Simulation summary

## Zr2Cu3Ga in Fmmm, no. 69
DFT-PBEsol results
enthalpy of formation: -0.3 eV atom⁻¹

## RbKNaAuF6 in F-43m, no. 216
SOGGA results
enthalpy of formation: -2.0 eV atom⁻¹

## AuSbO2 in P6_3/mmc, no. 194
optB88-vdW results
enthalpy of formation: -0.7 eV atom⁻¹

## NaPbRhH6 in F-43m, no. 216
WC results
enthalpy of formation: -0.2 eV atom⁻¹

## LuFe2CoC in P4/mmm, no. 123
SevenNet-l3i5 (machine-learned potential) results
enthalpy of formation: -0.3 eV atom⁻¹

## HgSbP in R3m, no. 160
PBEsol+D3(BJ) results
remark: doubtful: it includes the strain energy of another functional's geometry
enthalpy of formation: 0.2 eV atom⁻¹

## CuPtCo2O4 in P2/m
DFT-r2SCAN results
enthalpy of formation: -1.1 eV atom⁻¹

## Cr6SnP in Pm-3, no. 200
DFT-HSE06 results
enthalpy of formation: 0.8 eV atom⁻¹

## RuPt4Ni3Si4 in Pm
vdW-DF-C09 results
remark: doubtful: it includes the strain energy of another functional's geometry
enthalpy of formation: -0.6 eV atom⁻¹

## ZrV2CrC4 in R3m, no. 160
MACE-MPA-0 (machine-learned potential) results
enthalpy of formation: -0.3 eV atom⁻¹

## CuPtPd4Au2 in I4/mmm, no. 139
PET-OMat-S (machine-learned potential) results
enthalpy of formation: -0.1 eV atom⁻¹

## Sc3IrZn2 in I4/mmm, no. 139, I4/mmm ordering, 67% unlike pairs
DFT (LDA) results
remark: doubtful: it includes the strain energy of another functional's geometry
enthalpy of formation: -0.6 eV atom⁻¹